Computed values

Calculations on SrCuZn₂ [R3m] with r2SCAN meta-GGA yield a mean Bader atomic volume of strontium of 22.3 Å^3, a mean Bader atomic volume of copper of 20.8 Å^3 and a mean Bader atomic volume of zinc of 21.7 Å^3.
Calculations on CaPdAgZn [R3m] with r2SCAN meta-GGA yield an interband part of Im ε(ω) at a photon energy of 3 eV of 6.4 and an interband part of Im ε(ω) at a photon energy of 5 eV of 4.0.
With r2SCAN meta-GGA, we obtain for Mg2Mn3AlS8 [C2/m] a volume per atom of 19 Å^3/atom.
Calculations on CaHf₃N₄ [P6₃/mmc] with r2SCAN meta-GGA yield a Fermi-level DOS projected onto Ca 3d orbitals (per eV per Ca atom) of 0.16, a Fermi-level DOS projected onto Hf 5d orbitals (per eV per Hf atom) of 0.34 and a Fermi-level DOS projected onto N 2p orbitals (per eV per N atom) of 0.066.
Calculations on BaLaZn4 [P6/mmm] with r2SCAN meta-GGA yield a Zn–Zn nearest-neighbor distance of 2.72 Å, a shortest La–Zn distance of 3.13 Å and a shortest Ba–Zn distance of 3.64 Å.
Calculations on Sc₃NbSn₂C₂ [P3m1] with r2SCAN meta-GGA yield an electric field gradient V_zz at Nb of 0.22 ×10²¹ V/m², a η_Q(Nb) of 0.00, a magnitude of the Nb quadrupole coupling constant of 1.70 MHz and a frequency of the uppermost Nb NQR line of 0.283 MHz.
With r2SCAN meta-GGA, we obtain for Ni₃Ir [Pmmn] a N(E_F) of 1.08 per eV per atom.
With r2SCAN+U, we obtain for KSr₂NpCl₈ [P2/m] a magnetization M of 0.3 Bohr magnetons per atom.
Calculations on V₆Mo₅Cr [Cmmm] with r2SCAN meta-GGA yield a ħω_p of 4.63 eV, a √⟨v_F²⟩ of 4.36 ×10⁵ m/s, a resistivity–mean free path product (ρλ) of 11.0 ×10⁻¹⁶ Ω m², a minimum plasma frequency of 4.25 eV, a Drude plasma energy (maximum over directions) of 5.16 eV and a resistivity–mean free path product along the best axis of 9.24 ×10⁻¹⁶ Ω m².
With r2SCAN meta-GGA, we obtain for LaNi3CuZn [P2/m] a L* of 82, a CIE 1976 a* coordinate of -1, a b* of 4 and a chroma C* of 4.
With r2SCAN meta-GGA, we obtain for hexagonal WSi₂ a slope of E_g versus pressure of -0.8 meV/GPa, a calculated band gap volume deformation potential of 0.19 eV, a calculated a_V (lowest direct gap) of -1.05 eV and a modulus of hydrostatic compression of 237 GPa. In experiments on WSi2 (I4/mmm), the bulk modulus is 222 GPa.
With r2SCAN meta-GGA, we obtain for ScMgZn₆ [Amm2] a Zn–Zn nearest-neighbor distance of 2.59 Å, a shortest Sc–Zn distance of 2.79 Å and a shortest Mg–Zn distance of 2.80 Å.